Simulation summary

formula	functional	remark	barrier to pass through the sheet from its deepest physisorption well [eV]
one H2S molecule on free-standing graphene with a six-atom hole (one ring) whose 6 rim atoms are replaced by N	rev-vdW-DF2 on r²SCAN+rVV10 geometries	r2SCAN+rVV10 missed its lab check on the few such cases measured; assumes that the spin changes freely; the molecule can also react with the sheet; partly strain, at r2SCAN+rVV10's lattice constant	1.17
isolated NO molecule on a freestanding monolayer of hexagonal BN with a four-atom nanopore (one nitrogen atom and its three neighbors missing) whose 6 rim atoms are replaced by oxygen	rev-vdW-DF2 on r²SCAN+rVV10 geometries	r2SCAN+rVV10 missed its lab check on the few such cases measured; a lower site may be missing; partly strain, at r2SCAN+rVV10's lattice constant	0.76